Calculated properties

[PBEsol on HSE06 geometries] α-quartz silicon dioxide [No. 154], Al–K defect pair (Al_Si–Kᵢ), charge +1, spin 1/2, about C1 symmetry, nucleus: Si with 4 O at 1.59 to 1.67 Å, 1.67 Å from the atom with the most spin (remark: HSE06, which gave the structure, may spread the hole too far): spin-up minus spin-down electron count in the atom's Voronoi cell = -0.004 electrons
[PBEsol on HSE06 geometries] baddeleyite (zirconium oxide), Se replacing O, charge -1, spin 1/2, on the O site with 3 Zr at a mean 2.09 Å, about C1 symmetry, nucleus: Zr with 6 O at 2.14 to 2.27 Å and 1 Se at 2.49 Å, with the most spin: spin-up minus spin-down electron count in the atom's Voronoi cell = 0.284 electrons
[HSE] alpha-aluminium oxide [No. 167], Si–Zr defect pair (Si_Al–Zr_Al), charge +1, spin 1/2, about C1 symmetry, nucleus: Al with 6 O at 1.84 to 1.98 Å, 3.66 Å from the atom with the most spin (remark: this charge is never the stable one): spin-up minus spin-down electron count in the atom's Voronoi cell = 0.002 electrons, net s-electron spin within the atom's projector augmented-wave sphere = 0.001 electrons, p contribution to the site's PAW-sphere spin magnetisation = 0.001 electrons
[r2SCAN on HSE06 geometries] baddeleyite-type hafnium dioxide, Nb–N defect pair (Nb_Hf–Nᵢ), charge -1, spin 1/2, about C1 symmetry, nucleus: Nb with 7 O at 2.00 to 2.33 Å and 1 N at 2.10 Å, part of the defect and with the most spin (remark: this charge is never the stable one): spin-up minus spin-down electron count in the atom's Voronoi cell = 0.773 electrons
[HSE] 4H-silicon carbide, N–Ti defect pair (N_C–Ti_Si), 4H polytype, charge 0, spin 1/2, on the hexagonal site of C and the quasi-cubic site of Si, about Cs symmetry, nucleus: Si with 1 N at 1.83 Å and 3 C at 1.86 to 1.89 Å, 3.0 Å from the atom with the most spin: spin-up minus spin-down electron count in the atom's Voronoi cell = 0.007 electrons, net s-electron spin within the atom's projector augmented-wave sphere = 0.002 electrons, d-orbital spin population in the atom's PAW sphere = 0.003 electrons
[DD-PBE0 on HSE06 geometries] zinc-blende gallium(III) phosphide, Ru replacing Ga, charge -1, spin 1, about C3v symmetry, nucleus: P with 1 Ru at 2.30 Å and 3 Ga at 2.33 to 2.37 Å, 2.3 Å from the atom with the most spin, mean of 3 alike (remark: the ground state is unsure): spin-up minus spin-down electron count in the atom's Voronoi cell = 0.126 electrons
[r2SCAN on HSE06 geometries] germanium-I, C–vacancy pair (C_Ge–V_Ge), at the measured lattice, charge -3, spin 1/2, about Cs symmetry, nucleus: Ge with 3 Ge at 2.50 to 2.51 Å, 4.12 Å from the atom with the most spin, mean of 2 alike: spin-up minus spin-down electron count in the atom's Voronoi cell = 0.009 electrons
[HSE] zinc-blende indium(III) phosphide [No. 216], As replacing In, charge +1, spin 1/2, about Td symmetry, nucleus: In with 4 P at 2.56 to 2.57 Å, 6.5 Å from the atom with the most spin, mean of 12 alike: spin-up minus spin-down electron count in the atom's Voronoi cell = 0.002 electrons, p contribution to the site's PAW-sphere spin magnetisation = 0.002 electrons
[DD-PBE0 on HSE06 geometries] HfZrO4 [Pc], Sc on Hf's site next to interstitial H, polar orthorhombic phase, Hf and Zr in alternate (001) planes, charge -1, spin 1/2, about C1 symmetry, nucleus: Zr with 7 O at 2.06 to 2.30 Å, with the most spin (remark: this charge is never the stable one): spin-up minus spin-down electron count in the atom's Voronoi cell = 0.344 electrons
[r2SCAN on HSE06 geometries] diamond cubic Si [Fd-3m], Au on Si's site next to interstitial Cr, charge 0, spin 3/2, about C3v symmetry, nucleus: Au with 4 Si at 2.32 to 2.50 Å and 1 Cr at 2.61 Å, part of the defect, 2.61 Å from the atom with the most spin (remark: may be spin-contaminated; sensitive to the k-mesh): spin-up minus spin-down electron count in the atom's Voronoi cell = -0.183 electrons
[PBEsol on HSE06 geometries] anatase titania [No. 141], vanadium replacing Ti, charge +2, spin 1/2, about C1 symmetry, nucleus: Ti with 6 O at 1.88 to 2.23 Å, 2.23 Å from the atom with the most spin (remark: a lower, rearranged state exists): spin-up minus spin-down electron count in the atom's Voronoi cell = -0.009 electrons
[PBEsol on HSE06 geometries] alpha-quartz germanium oxide [No. 152], Hf–vacancy defect pair (Hf_Ge–V_Ge), charge -1, spin 1/2, about C1 symmetry, nucleus: Hf with 6 O at 1.97 to 2.57 Å, part of the defect, 2.57 Å from the atom with the most spin: spin-up minus spin-down electron count in the atom's Voronoi cell = -0.004 electrons